K<sub>3</sub>Ce<sub>2</sub>EuO<sub>6</sub> in C2/m, No. 12 by hybrid DFT (HSE06) => largest absolute integrated magnetization in any Eu atomic sphere 6.07 μ_B, largest absolute integrated magnetization in any Ce atomic sphere 0.87 μ_B
Fe<sub>2</sub>VO<sub>4</sub> in C2/m, No. 12 by hybrid DFT (HSE06) => largest absolute integrated magnetization in any Fe atomic sphere 3.78 μ_B, largest absolute integrated magnetization in any V atomic sphere 1.49 μ_B
FeIn(AsO<sub>4</sub>)<sub>2</sub> in I-4m2, No. 119 by hybrid DFT (HSE06) => largest absolute integrated magnetization in any Fe atomic sphere 4.17 μ_B
Mn2VO5 in C2/c by hybrid DFT (HSE06) => largest absolute integrated magnetization in any Mn atomic sphere 4.14 μ_B
Tl<sub>2</sub>FeBr<sub>2</sub>F<sub>2</sub> in C2/m, No. 12 by hybrid DFT (HSE06) => largest absolute integrated magnetization in any Fe atomic sphere 3.34 μ_B
K<sub>3</sub>Cu<sub>2</sub>Cl<sub>6</sub> in Immm, No. 71 by hybrid DFT (HSE06) => largest absolute integrated magnetization in any Cu atomic sphere 0.31 μ_B
BaLa<sub>4</sub>Co<sub>5</sub>O<sub>15</sub> in P-1, No. 2 by hybrid DFT (HSE06) => largest absolute integrated magnetization in any Co atomic sphere 3.00 μ_B, largest absolute integrated magnetization in any O atomic sphere 0.14 μ_B
ZrVI<sub>6</sub> in P-31m, No. 162 by hybrid DFT (HSE06) => largest absolute integrated magnetization in any V atomic sphere 2.59 μ_B